Simulation summary

compound & space group & system & theory & remark & result \\
\hline
cubic In2 N1 Ti6 & Fm$\bar{3}$m, no. 225 & (111) slab, 19.1 Å thick & HSE06 & doubtful: it includes the strain energy of another functional's geometry & E$_{surf}$ 1.75 J m-2 \\
hexagonal Mo3 Te8 V1 & P$\bar{6}$m2, no. 187 & neutral vanadium-on-Te antisite defect (site 1 of 4), periodic cell with 36 atoms & SOGGA & doubtful: the moment doesn't fit the electron count, so bands are partly filled on this k-mesh & net spin magnetisation per cell 3.623 μ_B; highest spin moment of any atom 0.920 μ_B \\
monoclinic As1 Bi1 Sc4 Se2 & P2/m, no. 10 & neutral As vacancy, 32-atom simulation cell, with respect to the elemental phases & PBEsol & - & E$_f$ 3.56 eV \\
hexagonal C1 N1 Ta2 & P$\bar{6}$m2, no. 187 & (11$\bar{2}$0) slab, 4.5 Å thick & PBEsol & doubtful & density of states within about 0.2 eV of the Fermi energy 0.687 states/eV per atom \\
Ir2CoPt & R3m & neutral Co-on-Pt antisite, 36-atom cell & r2SCAN & - & mean outward displacement of first-shell atoms from the defect site -0.045 Å; maximum host-atom displacement 0.080 Å \\
tetragonal F1 K3 O4 Se1 & I4/mcm, no. 140 & - & HSE06 & - & computed largest energy gap near the Fermi level 6.200 eV; computed gap between the highest occupied and lowest unoccupied levels 6.200 eV \\
tetragonal Rh12 Sc1 Zr3 & P4/mmm, no. 123 & W on the Zr site (site 2 of 2), 1/6 substitution & PBEsol+DMFT & - & largest long-lived d-shell local moment in the paramagnetic state 0.076 μ_B; largest instantaneous d-shell magnetic moment 1.262 μ_B \\
In1 Ta3 & - & (110)-cut slab, ca. 7 Å thick, outermost indium exchanged for lead & r2SCAN & - & work function 4.52 eV \\
monoclinic Hf2 Pt2 Se3 Te5 & Cm, no. 8 & Sb on the Te site (site 4 of 5), with 20% antimony & HSE06 & - & density of states within about 0.4 eV of the Fermi energy 0.180 states/eV per atom \\
Cu3Zn & I4/mmm & Ga substituting for Zn, 1 in 9 & r2SCAN & - & length of lattice vector a 3.633 Å; lattice parameter c 7.238 Å; doped-site bond distance d$_{avg}$, averaged over the 12 nearest neighbours 2.569 Å; change in average atomic volume 0.225 % \\
rhombohedral Bi2 Na1 O6 Ta1 & R3, no. 146 & W on the Ta site, 1/4 substitution & PBEsol & - & net spin magnetisation per cell 1 μ_B \\
trigonal Co1 F2 O6 S2 & P$\bar{3}$, no. 147 & 2D slab, number of layers: 2 & r2SCAN & - & IP 6.44 eV \\